1. elemental silicon, carbon-platinum pair (C$_\text{i}$–Pt$_\text{Si}$), charge -1, spin 1/2, about Cs symmetry, nucleus: Si with 4 Si at 2.34 to 2.36 Å, 5.27 Å from the atom with the most spin, mean of 2 alike: r²SCAN on HSE06 geometries integrated spin magnetization in the atom's Voronoi volume 0.014 electrons